Calculated properties

Within r2SCAN+rVV10, Hg2Te2Y5 (Cmce) is found to have a cell volume per atom of 27.6 A^3/atom.